Relaxed structures from a DFT study of a Si dangling bond (backed by three C) near the interface of nitrided SiO2 on the polar faces of 4H-SiC

They can include metastable forms and reference structures, such as a clean host or a free molecule. Learned potentials proposed many of the starting structures, and made any amorphous part.

A reaction's end (C83H4N13O62SSi122, net moment 1 μB), relaxed in r2SCAN:
285
Lattice="11.0972 0 0 -0.4268 11.089 0 -0.4669 -0.38 26.8402" pbc="T T T"
C 7.985 0.709 0.548
C 2.027 2.063 0.713
C 3.289 7.294 0.694
C 0.212 7.953 0.685
C 10.131 2.943 0.796
C 6.342 6.521 0.755
N 5.005 1.384 0.921
C 1.217 5.064 0.865
N 8.374 8.792 0.884
N 5.405 9.572 0.863
N 2.449 10.256 0.939
N 10.543 10.977 0.895
N 7.095 3.614 0.967
N 4.193 4.291 0.97
N 9.252 5.83 1.002
Si 9.729 1.141 1.311
Si 5.028 7.859 1.281
Si 1.995 8.557 1.331
Si 10.046 9.294 1.293
Si 7.103 10.013 1.255
Si 1.576 0.329 1.361
Si 6.679 1.91 1.352
Si 3.758 2.595 1.361
Si 0.765 3.338 1.426
Si 8.777 4.142 1.429
Si 5.842 4.783 1.435
Si 2.945 5.521 1.427
Si 8.05 7.082 1.402
Si 4.138 10.764 1.36
Si -0.157 6.256 1.466
C 1.575 0.385 3.247
C 9.682 1.141 3.212
C 6.708 1.864 3.241
C 4.992 7.78 3.196
C 1.991 8.504 3.226
C 10.124 9.246 3.206
C 7.127 10.036 3.183
C 4.14 10.741 3.246
C 3.71 2.599 3.256
C 0.744 3.341 3.291
C 8.83 4.095 3.295
C 5.854 4.835 3.299
C 2.881 5.571 3.293
C -0.121 6.295 3.315
C 7.979 7.064 3.276
Si 8.835 10.494 3.844
Si 6.274 0.148 3.876
Si 3.284 0.878 3.888
Si 0.298 1.612 3.884
Si 8.405 2.361 3.888
Si 5.423 3.097 3.896
Si 2.451 3.837 3.912
Si 10.545 4.569 3.921
Si 7.555 5.336 3.919
Si 4.581 6.071 3.903
Si 1.589 6.794 3.907
Si 9.688 7.546 3.904
Si 6.698 8.305 3.858
Si 3.708 9.013 3.862
Si 0.72 9.746 3.871
C 8.832 10.489 5.75
C 6.271 0.147 5.776
C 3.284 0.884 5.781
C 0.296 1.617 5.775
C 8.408 2.36 5.78
C 5.427 3.101 5.783
C 2.443 3.844 5.795
C 10.544 4.578 5.8
C 7.553 5.333 5.798
C 4.576 6.072 5.79
C 1.583 6.8 5.796
C 9.684 7.546 5.789
C 6.691 8.291 5.766
C 3.707 9.013 5.768
C 0.723 9.745 5.768
Si 1.576 0.38 6.394
Si 9.685 1.119 6.39
Si 6.702 1.869 6.411
Si 3.722 2.61 6.407
Si 0.731 3.345 6.406
Si 8.828 4.094 6.404
Si 5.847 4.832 6.415
Si 2.872 5.573 6.413
Si -0.133 6.314 6.409
Si 7.974 7.059 6.415
Si 4.99 7.793 6.414
Si 2.004 8.523 6.418
Si 10.114 9.268 6.405
Si 7.124 10.008 6.401
Si 4.135 10.74 6.404
C 1.576 0.378 8.276
C 9.684 1.117 8.27
C 6.699 1.875 8.3
C 3.725 2.615 8.287
C 0.729 3.35 8.288
C 8.821 4.101 8.277
C 5.84 4.83 8.301
C 2.872 5.575 8.293
C -0.14 6.321 8.286
C 7.974 7.056 8.307
C 4.987 7.79 8.305
C 2 8.523 8.317
C 10.114 9.272 8.298
C 7.121 10.007 8.295
C 4.13 10.742 8.297
Si -0.125 -0.094 8.931
Si 7.979 0.642 8.931
Si 4.99 1.379 8.932
Si 2.026 2.091 8.885
Si 10.085 2.851 8.866
Si 7.124 3.605 8.932
Si 4.138 4.339 8.944
Si 1.157 5.109 8.89
Si 9.26 5.818 8.936
Si 6.265 6.554 8.938
Si 0.285 8.035 8.948
Si 8.407 8.784 8.935
Si 5.409 9.512 8.936
Si 2.423 10.248 8.948
Si 3.283 7.293 8.958
C 2.034 2.082 10.749
C 10.077 2.852 10.717
C -0.12 -0.084 10.842
C 7.979 0.645 10.823
C 4.983 1.384 10.83
C 7.13 3.61 10.83
C 1.158 5.122 10.754
C 9.258 5.821 10.838
C 6.264 6.541 10.827
C 8.416 8.796 10.824
C 5.391 9.515 10.826
C 4.138 4.342 10.856
C 3.282 7.29 10.863
C 0.271 8.032 10.86
C 2.412 10.245 10.863
Si 0.723 3.35 11.152
Si 9.694 1.157 11.432
Si 6.695 1.885 11.434
Si 8.856 4.085 11.436
Si 7.954 7.083 11.448
Si 7.1 9.989 11.448
Si 4.129 10.745 11.45
Si 1.578 0.407 11.498
Si 3.695 2.615 11.459
Si 5.856 4.834 11.475
Si 2.842 5.562 11.486
Si -0.135 6.292 11.487
Si 5.021 7.781 11.499
Si 1.979 8.507 11.48
Si 10.107 9.291 11.475
C 0.724 3.343 12.877
C 9.719 1.192 13.337
C 6.673 1.912 13.309
C 8.007 7.051 13.327
C 7.11 10.082 13.334
C 4.127 10.73 13.349
C 3.677 2.624 13.374
C 8.893 4.066 13.366
C 5.892 4.849 13.402
C 2.813 5.511 13.434
C 4.907 7.724 13.435
C 1.942 8.502 13.374
C 10.091 9.321 13.399
C 1.579 0.429 13.499
C -0.136 6.268 13.454
Si 6.666 8.303 13.645
Si 6.247 0.197 13.936
Si 0.349 1.854 13.9
Si 8.398 2.375 13.929
Si 2.202 3.747 13.89
Si -0.381 4.397 13.904
Si 7.654 5.336 13.943
Si 3.646 9.007 13.912
Si 8.799 10.584 13.948
Si 3.321 0.902 14.008
Si 5.409 3.143 13.987
Si 9.665 7.588 13.98
Si 4.529 5.97 14.06
Si 1.561 6.746 14.082
Si 0.693 9.76 14.074
C 0.728 3.31 15.2
O 3.628 0.977 15.638
O 8.376 2.213 15.577
O 7.934 5.452 15.571
O 3.442 9.006 15.553
O 8.563 10.764 15.594
N 6.295 0.424 15.694
O 4.564 5.695 15.721
N 9.477 7.763 15.705
N 5.363 3.111 15.756
N 0.702 9.44 15.832
N 1.64 6.815 15.87
S 6.525 8.528 16.107
H 5.222 8.9 16.137
Si 7.921 0.775 16.201
H 6.161 7.238 16.228
Si 5.045 1.475 16.297
H 0.714 3.282 16.289
Si 2.099 8.464 16.306
Si 9.002 6.285 16.462
Si 5.006 4.487 16.747
O 10.385 5.432 16.707
Si 10.454 8.772 16.719
Si 0.63 6.258 17.184
O 6.126 5.154 17.732
O 0.04 7.684 17.734
O 7.9 0.846 17.786
O 8.262 6.683 17.822
O 2.601 8.461 17.824
O 4.902 1.515 17.918
O 3.913 3.929 17.85
O 9.731 9.666 17.86
O 1.18 5.656 18.61
Si 6.909 6.268 18.601
O 0.31 0.615 18.818
Si 4 2.586 18.772
O 5.985 7.584 18.815
O 2.52 1.988 18.998
Si 10.021 10.458 19.236
Si 7.631 0.366 19.298
Si 2.481 8.853 19.377
O 6.069 10.283 19.358
O 2.108 10.424 19.429
Si 1.731 0.733 19.594
O 9.028 -0.217 19.818
Si 5.556 8.793 19.81
O 7.459 5.7 19.991
Si 0.702 6.362 20.033
O 3.96 8.747 20.005
O 10.162 6.18 20.136
O 1.44 7.829 20.093
O 7.411 1.719 20.155
O 4.647 2.804 20.228
O -0.369 9.791 20.573
Si 8.846 5.472 20.801
O 8.978 3.847 20.929
O 1.389 0.866 21.187
O 6.205 8.411 21.227
Si 7.934 2.677 21.369
O 1.221 5.642 21.393
Si 5.143 2.604 21.752
Si 0.21 10.657 21.846
O 6.566 3.366 21.924
O 5.448 1.057 22.158
O 8.597 6.136 22.242
O 7.607 10.386 22.174
O 8.654 1.794 22.52
Si 6.61 9.188 22.568
O 10.528 0 22.805
O 3.996 3.107 22.756
O 1.282 9.897 22.796
Si 8.973 0.29 23.026
Si 1.309 5.776 22.999
O 5.326 9.813 23.312
O 2.356 6.923 23.44
Si 7.744 6.593 23.517
O 7.352 8.148 23.509
Si 5.285 0.246 23.553
O 1.845 4.368 23.551
O 6.41 5.688 23.667
O -0.086 6.122 23.729
O 3.721 0.232 23.869
Si 3.195 3.651 24.042
Si 2.046 10.354 24.16
O 8.604 -0.014 24.588
O 4.601 7.309 24.676
O 6.137 0.898 24.787
O 4.211 4.67 24.781
Si 5.305 5.853 24.827
O 8.648 6.505 24.831
Si 3.005 7.521 24.786
O 2.593 9.058 24.929
O 1.51 0.123 25.125
O 2.654 2.524 25.067
Si 10.147 6.041 25.099
O -0.051 2.142 25.202
O 8.281 2.362 25.34
Si 7.599 0.87 25.523
O 10.009 4.457 25.457
Si 1.427 1.645 25.681
Si 9.744 2.903 25.819
O 2.541 6.7 26.114
O -0.272 7.145 26.114
O 6.136 5.868 26.205
H 0.798 4.688 26.615

A reaction's end (C83H4N13O62SSi122, net moment 1 μB), relaxed in r2SCAN:
285
Lattice="11.0972 0 0 -0.4268 11.089 0 -0.4669 -0.38 26.8402" pbc="T T T"
C 7.985 0.706 0.541
C 2.027 2.061 0.709
C 3.287 7.292 0.69
C 0.21 7.95 0.68
C 10.131 2.941 0.792
C 6.341 6.518 0.751
N 5.004 1.381 0.918
C 1.216 5.061 0.86
N 8.374 8.789 0.881
N 5.405 9.57 0.861
N 2.449 10.252 0.936
N 10.543 10.974 0.892
N 7.094 3.611 0.964
N 4.193 4.287 0.968
N 9.251 5.827 1
Si 7.103 10.011 1.248
Si 9.729 1.138 1.304
Si 6.68 1.906 1.345
Si 5.027 7.856 1.275
Si 1.994 8.554 1.327
Si 10.046 9.291 1.288
Si 1.576 0.327 1.355
Si 3.757 2.591 1.357
Si 0.764 3.334 1.42
Si 8.777 4.138 1.423
Si 5.841 4.78 1.43
Si 2.944 5.518 1.422
Si 8.049 7.079 1.398
Si 4.138 10.761 1.356
Si -0.158 6.253 1.46
C 1.575 0.382 3.244
C 9.681 1.137 3.208
C 6.707 1.861 3.237
C 4.992 7.777 3.192
C 1.99 8.501 3.224
C 10.124 9.242 3.203
C 7.127 10.033 3.179
C 4.14 10.737 3.243
C 3.711 2.595 3.253
C 0.744 3.337 3.287
C 8.829 4.091 3.291
C 5.854 4.832 3.296
C 2.881 5.568 3.289
C -0.121 6.291 3.311
C 7.978 7.061 3.272
Si 8.835 10.49 3.838
Si 6.274 0.144 3.871
Si 3.284 0.873 3.885
Si 0.297 1.608 3.878
Si 8.405 2.357 3.882
Si 5.424 3.094 3.892
Si 2.451 3.833 3.907
Si 10.545 4.565 3.915
Si 7.555 5.332 3.914
Si 4.581 6.067 3.898
Si 1.589 6.79 3.901
Si 9.688 7.542 3.898
Si 6.697 8.301 3.853
Si 3.708 9.01 3.857
Si 0.719 9.742 3.867
C 8.832 10.485 5.746
C 6.272 0.143 5.773
C 3.286 0.878 5.78
C 0.296 1.612 5.77
C 8.408 2.356 5.776
C 5.428 3.099 5.781
C 2.443 3.839 5.79
C 10.544 4.574 5.795
C 7.553 5.329 5.795
C 4.576 6.068 5.786
C 1.583 6.795 5.792
C 9.684 7.542 5.785
C 6.691 8.287 5.763
C 3.707 9.009 5.766
C 0.722 9.741 5.765
Si 1.577 0.375 6.39
Si 9.686 1.115 6.385
Si 6.702 1.865 6.407
Si 3.723 2.605 6.403
Si 0.731 3.34 6.4
Si 8.829 4.089 6.399
Si 5.847 4.829 6.413
Si 2.871 5.568 6.407
Si -0.133 6.309 6.403
Si 7.974 7.055 6.409
Si 4.99 7.789 6.409
Si 2.003 8.518 6.413
Si 10.112 9.263 6.402
Si 7.124 10.004 6.396
Si 4.137 10.734 6.403
C 1.578 0.372 8.272
C 9.684 1.111 8.265
C 6.7 1.87 8.297
C 3.726 2.61 8.283
C 0.73 3.344 8.281
C 8.821 4.096 8.272
C 5.841 4.829 8.303
C 2.871 5.569 8.287
C -0.14 6.315 8.281
C 7.974 7.052 8.304
C 4.986 7.785 8.302
C 1.998 8.519 8.312
C 10.112 9.267 8.297
C 7.121 10.002 8.292
C 4.133 10.735 8.301
Si -0.123 -0.099 8.927
Si 7.98 0.638 8.923
Si 4.991 1.374 8.93
Si 2.028 2.086 8.881
Si 10.088 2.845 8.858
Si 7.124 3.601 8.928
Si 4.138 4.334 8.941
Si 1.157 5.102 8.884
Si 9.26 5.813 8.927
Si 6.266 6.554 8.937
Si 3.28 7.287 8.947
Si 0.284 8.029 8.943
Si 8.405 8.779 8.932
Si 5.413 9.503 8.937
Si 2.423 10.243 8.945
C 2.037 2.076 10.743
C 10.079 2.845 10.708
C 1.156 5.115 10.746
C -0.118 -0.09 10.836
C 7.981 0.646 10.819
C 4.985 1.376 10.827
C 7.13 3.609 10.823
C 9.261 5.811 10.833
C 6.265 6.555 10.836
C 8.405 8.787 10.828
C 5.405 9.495 10.838
C 4.139 4.337 10.852
C 3.268 7.28 10.854
C 0.268 8.026 10.852
C 2.415 10.238 10.858
Si 0.724 3.343 11.148
Si 9.701 1.155 11.43
Si 6.693 1.885 11.435
Si 8.857 4.072 11.433
Si 7.979 7.058 11.441
Si 7.113 10.014 11.443
Si 1.581 0.402 11.498
Si 3.696 2.609 11.458
Si 5.857 4.832 11.477
Si 2.836 5.549 11.484
Si -0.13 6.285 11.486
Si 4.973 7.763 11.482
Si 1.971 8.505 11.479
Si 10.107 9.287 11.475
Si 4.132 10.738 11.455
C 0.726 3.337 12.872
C 9.717 1.184 13.327
C 6.677 1.899 13.304
C 8.893 4.058 13.349
C 7.979 7.072 13.316
C 7.104 10.026 13.326
C 4.127 10.726 13.348
C 3.68 2.62 13.369
C 5.896 4.845 13.396
C 2.815 5.513 13.423
C -0.139 6.261 13.444
C 4.946 7.737 13.405
C 1.947 8.496 13.364
C 10.096 9.316 13.389
C 1.582 0.424 13.494
Si 6.248 0.177 13.94
Si 0.35 1.847 13.896
Si 8.399 2.369 13.929
Si 2.204 3.744 13.888
Si -0.382 4.389 13.901
Si 7.657 5.335 13.936
Si 3.657 9.001 13.908
Si 8.798 10.57 13.938
Si 3.325 0.9 14.011
Si 5.413 3.14 13.989
Si 9.662 7.586 13.969
Si 6.669 8.289 13.953
Si 4.54 5.971 14.057
Si 1.559 6.742 14.08
Si 0.697 9.753 14.072
C 0.729 3.302 15.193
O 7.992 5.4 15.546
O 3.437 8.969 15.536
O 3.634 0.983 15.637
O 8.386 2.201 15.572
O 8.574 10.768 15.575
N 6.298 0.45 15.678
N 5.363 3.123 15.749
O 4.517 5.681 15.699
N 9.491 7.749 15.69
N 0.701 9.434 15.824
N 1.638 6.81 15.861
H 5.256 8.349 16.144
S 6.597 8.345 16.078
Si 7.922 0.759 16.198
Si 5.055 1.486 16.295
H 0.714 3.274 16.281
Si 2.096 8.455 16.299
Si 9.014 6.268 16.449
Si 5.004 4.508 16.736
O 10.41 5.421 16.675
Si 10.451 8.764 16.713
Si 0.633 6.253 17.18
H 4.582 10.054 17.487
O 6.13 5.167 17.712
O 0.037 7.678 17.726
O 7.901 0.836 17.782
O 3.912 3.947 17.843
O 8.336 6.615 17.846
O 2.58 8.45 17.821
O 4.925 1.548 17.916
O 9.723 9.66 17.851
O 1.179 5.656 18.609
Si 6.929 6.284 18.56
O 0.36 0.587 18.777
Si 4.014 2.61 18.769
O 6.045 7.625 18.784
O 2.543 1.988 18.997
Si 10.042 10.46 19.217
Si 7.657 0.388 19.307
Si 2.503 8.845 19.375
O 6.108 10.304 19.424
O 2.152 10.421 19.45
Si 1.761 0.725 19.584
O 9.075 -0.158 19.816
Si 5.585 8.797 19.801
O 7.443 5.716 19.977
Si 0.703 6.368 20.031
O 3.987 8.72 19.986
O 7.425 1.75 20.147
O 10.164 6.199 20.14
O 1.456 7.828 20.096
O 4.657 2.834 20.227
O -0.356 9.786 20.556
Si 8.832 5.5 20.785
O 8.978 3.876 20.935
O 1.388 0.867 21.169
O 6.212 8.393 21.227
Si 7.942 2.699 21.369
O 1.222 5.641 21.389
Si 5.149 2.621 21.749
Si 0.213 10.657 21.828
O 6.573 3.376 21.935
O 5.446 1.07 22.149
O 8.585 6.169 22.228
O 7.607 10.391 22.159
O 8.662 1.803 22.512
Si 6.61 9.191 22.555
O 10.53 -0.003 22.789
O 3.999 3.118 22.756
O 1.284 9.902 22.786
Si 8.976 0.295 23.008
Si 1.307 5.777 22.993
O 5.322 9.82 23.292
O 2.355 6.923 23.439
Si 5.284 0.252 23.538
Si 7.738 6.611 23.509
O 7.348 8.167 23.521
O 1.843 4.37 23.553
O 6.404 5.704 23.661
O -0.088 6.123 23.724
O 3.721 0.237 23.863
Si 3.196 3.658 24.04
Si 2.046 10.359 24.149
O 8.609 -0.008 24.574
O 4.597 7.316 24.688
O 6.137 0.896 24.778
O 4.208 4.677 24.783
Si 5.304 5.86 24.824
O 8.644 6.506 24.823
Si 3 7.526 24.784
O 2.588 9.062 24.924
O 1.511 0.126 25.118
O 2.656 2.529 25.067
Si 10.142 6.042 25.09
O -0.05 2.146 25.199
O 8.28 2.364 25.338
Si 7.6 0.868 25.509
O 10.007 4.459 25.456
Si 1.429 1.647 25.674
Si 9.743 2.905 25.813
O 2.531 6.704 26.112
O -0.277 7.144 26.11
O 6.138 5.866 26.202
H 0.797 4.685 26.611

A reaction's end (C83H4N13O62SSi122, net moment 1 μB), relaxed in r2SCAN:
285
Lattice="11.0972 0 0 -0.4268 11.089 0 -0.4669 -0.38 26.8402" pbc="T T T"
C 7.986 0.708 0.549
C 2.028 2.061 0.714
C 3.289 7.292 0.694
C 0.211 7.951 0.684
C 10.133 2.942 0.797
C 6.343 6.519 0.754
N 5.005 1.382 0.922
C 1.218 5.061 0.865
N 8.375 8.79 0.884
N 5.405 9.57 0.863
N 2.45 10.254 0.939
N 10.543 10.975 0.895
N 7.095 3.612 0.968
N 4.194 4.289 0.97
N 9.252 5.827 1.002
Si 9.73 1.139 1.311
Si 5.029 7.857 1.28
Si 1.995 8.555 1.331
Si 10.046 9.292 1.293
Si 7.103 10.011 1.254
Si 1.576 0.327 1.361
Si 6.68 1.908 1.353
Si 3.758 2.593 1.362
Si 0.766 3.336 1.427
Si 8.778 4.14 1.429
Si 5.842 4.781 1.434
Si 2.946 5.519 1.427
Si 8.05 7.08 1.402
Si 4.139 10.762 1.361
Si -0.157 6.253 1.465
C 1.576 0.383 3.248
C 9.682 1.139 3.213
C 6.708 1.862 3.241
C 4.993 7.778 3.195
C 1.991 8.502 3.226
C 10.124 9.243 3.206
C 7.128 10.034 3.183
C 4.14 10.739 3.247
C 3.711 2.597 3.256
C 0.745 3.339 3.292
C 8.83 4.093 3.295
C 5.854 4.833 3.299
C 2.881 5.569 3.293
C -0.12 6.292 3.315
C 7.979 7.062 3.275
Si 8.836 10.492 3.844
Si 6.275 0.145 3.876
Si 3.284 0.875 3.889
Si 0.298 1.61 3.884
Si 8.405 2.358 3.888
Si 5.424 3.094 3.897
Si 2.452 3.834 3.912
Si 10.545 4.566 3.921
Si 7.555 5.333 3.919
Si 4.582 6.068 3.903
Si 1.59 6.792 3.907
Si 9.688 7.543 3.903
Si 6.698 8.302 3.858
Si 3.708 9.011 3.861
Si 0.72 9.743 3.871
C 6.272 0.144 5.776
C 3.284 0.881 5.781
C 0.296 1.614 5.775
C 8.408 2.358 5.781
C 5.427 3.099 5.784
C 2.443 3.841 5.795
C 10.545 4.576 5.8
C 7.554 5.331 5.799
C 4.576 6.069 5.789
C 1.584 6.797 5.796
C 9.685 7.544 5.789
C 6.692 8.289 5.766
C 3.707 9.01 5.768
C 0.724 9.743 5.768
C 8.833 10.487 5.75
Si 1.577 0.377 6.394
Si 9.685 1.117 6.391
Si 6.702 1.866 6.412
Si 3.723 2.607 6.407
Si 0.731 3.342 6.406
Si 8.829 4.091 6.405
Si 5.847 4.829 6.415
Si 2.872 5.57 6.413
Si -0.132 6.311 6.409
Si 7.975 7.057 6.415
Si 4.991 7.791 6.414
Si 2.004 8.52 6.418
Si 10.114 9.265 6.405
Si 7.125 10.005 6.402
Si 4.135 10.737 6.404
C 1.577 0.374 8.276
C 9.684 1.114 8.271
C 6.7 1.871 8.301
C 3.726 2.612 8.287
C 0.73 3.346 8.288
C 8.821 4.098 8.278
C 5.841 4.827 8.301
C 2.872 5.572 8.292
C -0.139 6.318 8.286
C 7.976 7.053 8.307
C 4.987 7.787 8.304
C 2 8.521 8.316
C 10.115 9.27 8.298
C 7.122 10.003 8.296
C 4.13 10.739 8.297
Si -0.124 -0.097 8.931
Si 7.98 0.638 8.932
Si 4.99 1.375 8.932
Si 2.027 2.089 8.885
Si 10.086 2.848 8.866
Si 7.124 3.602 8.932
Si 4.139 4.337 8.944
Si 1.157 5.106 8.89
Si 9.261 5.815 8.936
Si 6.266 6.551 8.938
Si 0.285 8.032 8.948
Si 8.409 8.781 8.936
Si 5.41 9.509 8.936
Si 2.423 10.245 8.948
Si 3.284 7.29 8.957
C 2.036 2.079 10.749
C 10.078 2.847 10.717
C -0.119 -0.087 10.843
C 7.979 0.64 10.825
C 4.984 1.381 10.831
C 7.131 3.607 10.83
C 1.158 5.119 10.753
C 9.26 5.818 10.837
C 6.266 6.538 10.827
C 8.418 8.792 10.826
C 5.391 9.512 10.826
C 4.139 4.339 10.856
C 3.282 7.286 10.861
C 0.273 8.029 10.861
C 2.412 10.242 10.863
Si 0.724 3.347 11.151
Si 9.695 1.153 11.433
Si 6.695 1.881 11.433
Si 8.857 4.082 11.435
Si 7.956 7.08 11.45
Si 4.13 10.741 11.45
Si 1.579 0.404 11.498
Si 3.696 2.613 11.459
Si 5.857 4.832 11.476
Si 2.842 5.559 11.485
Si -0.133 6.289 11.487
Si 5.02 7.777 11.496
Si 1.981 8.503 11.481
Si 10.108 9.289 11.477
Si 7.1 9.981 11.452
C 0.725 3.339 12.877
C 9.719 1.187 13.342
C 6.674 1.91 13.31
C 8.011 7.046 13.329
C 7.108 10.074 13.341
C 4.127 10.727 13.35
C 3.678 2.621 13.374
C 8.894 4.063 13.362
C 5.894 4.847 13.404
C 2.813 5.508 13.428
C 4.907 7.718 13.427
C 1.946 8.499 13.374
C 10.093 9.32 13.404
C 1.58 0.426 13.498
C -0.133 6.265 13.453
Si 6.665 8.29 13.646
Si 6.245 0.197 13.928
Si 0.351 1.851 13.901
Si 8.399 2.375 13.925
Si 2.202 3.746 13.889
Si -0.38 4.394 13.903
Si 7.657 5.332 13.945
Si 3.652 9 13.918
Si 8.797 10.58 13.95
Si 3.32 0.899 14.006
Si 5.409 3.143 13.989
Si 9.671 7.584 13.979
Si 4.527 5.966 14.064
Si 1.564 6.743 14.082
Si 0.701 9.755 14.076
C 0.729 3.308 15.199
O 3.62 0.975 15.638
O 8.372 2.217 15.576
O 7.952 5.441 15.569
O 3.466 8.991 15.554
O 8.544 10.759 15.6
N 6.284 0.424 15.697
O 4.53 5.674 15.713
N 9.498 7.761 15.706
N 5.362 3.109 15.757
N 0.724 9.437 15.835
N 1.644 6.811 15.87
S 6.376 8.344 16.07
H 5.741 9.55 16.098
Si 7.914 0.787 16.202
Si 5.031 1.482 16.299
H 0.716 3.281 16.288
Si 2.127 8.457 16.304
H 7.559 8.893 16.39
Si 9.008 6.283 16.462
Si 4.999 4.492 16.744
O 10.389 5.431 16.721
Si -0.612 8.763 16.72
Si 0.641 6.253 17.189
O 6.122 5.148 17.729
O 0.053 7.679 17.744
O 7.889 0.838 17.786
O 3.907 3.926 17.849
O 8.249 6.71 17.803
O 2.608 8.451 17.829
O 9.733 9.655 17.849
O 4.893 1.511 17.918
O 1.191 5.649 18.613
Si 6.899 6.275 18.58
O 0.304 0.608 18.81
Si 3.994 2.586 18.772
O 5.985 7.587 18.841
O 2.512 1.987 18.995
Si 10.019 10.448 19.23
Si 7.626 0.362 19.302
Si 2.479 8.849 19.378
O 6.064 10.279 19.357
O 2.1 10.42 19.422
Si 1.724 0.729 19.588
O 9.023 -0.233 19.807
Si 5.547 8.792 19.825
O 7.468 5.694 19.962
Si 0.706 6.357 20.034
O 3.952 8.753 20.02
O 10.166 6.177 20.131
O 1.44 7.826 20.098
O 7.416 1.715 20.157
O 4.641 2.796 20.229
O -0.373 9.786 20.57
Si 8.843 5.473 20.787
O 8.977 3.849 20.927
O 1.381 0.863 21.18
O 6.193 8.42 21.245
Si 7.934 2.68 21.369
O 1.223 5.636 21.394
Si 5.141 2.601 21.752
Si 0.206 10.654 21.842
O 6.564 3.366 21.919
O 5.449 1.056 22.162
O 8.588 6.141 22.227
O 7.603 10.394 22.173
O 8.656 1.8 22.521
Si 6.611 9.195 22.58
O 10.525 -0.002 22.802
O 3.995 3.106 22.758
O 1.28 9.899 22.793
Si 8.971 0.295 23.026
Si 1.309 5.774 23
O 5.334 9.819 23.336
O 2.356 6.921 23.44
Si 7.744 6.595 23.51
O 7.363 8.154 23.513
Si 5.285 0.251 23.561
O 1.845 4.366 23.555
O 6.406 5.695 23.662
O -0.087 6.121 23.726
O 3.719 0.233 23.869
Si 3.196 3.651 24.044
Si 2.044 10.354 24.158
O 8.6 -0.01 24.588
O 4.599 7.31 24.679
O 6.133 0.91 24.793
O 4.212 4.67 24.781
Si 5.306 5.855 24.826
O 8.647 6.495 24.823
Si 3.003 7.521 24.786
O 2.59 9.057 24.927
O 1.509 0.122 25.124
O 2.655 2.523 25.069
Si 10.147 6.039 25.096
O -0.05 2.141 25.202
O 8.283 2.365 25.342
Si 7.597 0.874 25.525
O 10.014 4.456 25.459
Si 1.427 1.644 25.681
Si 9.746 2.903 25.821
O 2.538 6.7 26.114
O -0.276 7.145 26.112
O 6.137 5.867 26.204
H 0.799 4.686 26.615
